{"formula": "trigonal GaNiCo8Ti2", "sg": "P3m1, no. 156", "xc": "MACE-MPA-0 (machine-learned potential)", "formation energy [eV/atom]": -0.16}
{"formula": "orthorhombic MnYC2", "sg": "Cmcm, no. 63", "case": "parallel spins", "xc": "DFT (LDA)", "density of states within about 0.4 eV of the Fermi level [states/eV per atom]": 0.542, "spin polarisation near the Fermi level [%]": -0.33, "largest spin moment on one atom [μB]": 1.326}
{"formula": "trigonal Pt4NbS6Se4", "sg": "P3m1, no. 156", "xc": "r2SCAN+rVV10", "density [g/cm³]": 7.569, "mean distance to the nearest neighbour [Å]": 2.452, "lattice constant a [Å]": 3.580, "lattice constant c [Å]": 27.30, "mean distance from the Nb site to its 6 nearest neighbours [Å]": 2.569}
{"formula": "trigonal Nb2W2CN", "sg": "P3m1, no. 156", "xc": "DFT-r2SCAN", "density of states within about 0.2 eV of the Fermi level [states/eV per atom]": 0.458}